Computed values

DD-PBE0 on HSE06 geometries run on wurtzite gallium mononitride (P6₃mc), cadmium–calcium complex (CdGa–CaGa), charge -1, spin 1/2, about Cs symmetry, nucleus: Ca with 4 N at 2.21 to 2.25 Å, part of the defect, 2.24 Å from the atom with the most spin (remark: the isotropic part lacks core polarization) finished: A_iso(⁴³Ca) = -9.99 MHz, anisotropic ⁴³Ca hyperfine constant b (A∥ = a + 2b) = -5.43 MHz
HSE06 run on wurtzite aluminium nitride, magnesium–calcium complex (MgAl–CaAl), charge 0, spin 1, about Cs symmetry, nucleus: Ca with 4 N at 2.18 to 2.25 Å, part of the defect, 2.22 Å from the atom with the most spin (remark: the ground state is unsure; the isotropic part lacks core polarization) finished: A_iso(⁴³Ca) = -22.8 MHz, anisotropic ⁴³Ca hyperfine constant b (A∥ = a + 2b) = -3.51 MHz
DD-PBE0 on HSE06 geometries run on beta-gallium sesquioxide, lithium–calcium complex (LiGa–CaGa), charge 0, spin 1/2, on the Ga site with 4 O at a mean 1.84 Å and the Ga site with 6 O at a mean 2.00 Å, about C1 symmetry, nucleus: Ca with 6 O at 2.15 to 2.44 Å, part of the defect, 2.43 Å from the atom with the most spin (remark: the isotropic part lacks core polarization) finished: A_iso(⁴³Ca) = 0.97 MHz, anisotropic ⁴³Ca hyperfine constant b (A∥ = a + 2b) = -0.23 MHz
r2SCAN on HSE06 geometries run on α-Al2O3 (R-3c), C on Al's site next to Ca on Al's site, charge +1, spin 1/2, about C1 symmetry, nucleus: Ca with 6 O at 2.08 to 2.34 Å, part of the defect, 2.08 Å from the atom with the most spin (remark: a lower, rearranged state exists; the isotropic part lacks core polarization) finished: A_iso(⁴³Ca) = -16.8 MHz, anisotropic ⁴³Ca hyperfine constant b (A∥ = a + 2b) = -4.44 MHz